First-principles data

## GaAu$_{2}$BaGe in P4/nmm
r2SCAN results
ε$_{2}$ at 0.5 eV excluding the intraband (Drude) term: 49
ε$_{2}$ at 0.75 eV excluding the intraband (Drude) term: 29
ε$_{2}$ at 1 eV excluding the intraband (Drude) term: 25
ε$_{2}$ at 1.25 eV excluding the intraband (Drude) term: 20
ε$_{2}$ at 1.5 eV excluding the intraband (Drude) term: 18
ε$_{2}$ at 2 eV excluding the intraband (Drude) term: 18

## YInGe2 in P4/mmm
r2SCAN results
ε$_{2}$ at 3 eV excluding the intraband (Drude) term: 13
ε$_{2}$ at 5 eV excluding the intraband (Drude) term: 6.5

## Pd$_{12}$SrP$_{6}$ in R-3m
r2SCAN results
ε$_{2}$ at 0.5 eV excluding the intraband (Drude) term: 52
ε$_{2}$ at 0.75 eV excluding the intraband (Drude) term: 50
ε$_{2}$ at 1 eV excluding the intraband (Drude) term: 38
ε$_{2}$ at 1.25 eV excluding the intraband (Drude) term: 23
ε$_{2}$ at 1.5 eV excluding the intraband (Drude) term: 23
ε$_{2}$ at 2 eV excluding the intraband (Drude) term: 13

## Bi$_{2}$SrBa$_{2}$ in P4/mbm
r2SCAN+rVV10 results
ε$_{2}$ at 0.5 eV excluding the intraband (Drude) term: 9.9
ε$_{2}$ at 0.75 eV excluding the intraband (Drude) term: 6.9
ε$_{2}$ at 1 eV excluding the intraband (Drude) term: 4.4
ε$_{2}$ at 1.25 eV excluding the intraband (Drude) term: 5.5
ε$_{2}$ at 1.5 eV excluding the intraband (Drude) term: 5.4
ε$_{2}$ at 2 eV excluding the intraband (Drude) term: 7.5